Calculated properties

crystal  system  theory  result
(001)-oriented silicon substrate with a clean 2×1 germanium cap three atomic layers thick  reaction Si2H6(g) → SiH3* + SiH3* (dissociative adsorption; the two halves go to the two atoms of one dimer) at whichever two nearby dimer atoms give the lowest path (bare Ge and bare Ge), surface cell area 2.36 nm²  r2SCAN+rVV10  length of the new Si-Ge bond in the product (shorter of two) 2.37 Å; length of the new Si-Ge bond in the product (longer of two) 2.38 Å
biaxially strained (+1.5%) clean Ge(001)-(2×1)  reaction SiH4(g) → SiH3* + H* (dissociative adsorption) at the two atoms of one dimer (bare Ge and bare Ge), surface cell area 2.64 nm²  r2SCAN+rVV10  length of the new Si-Ge bond in the product 2.37 Å; length of the new H-Ge bond in the product 1.54 Å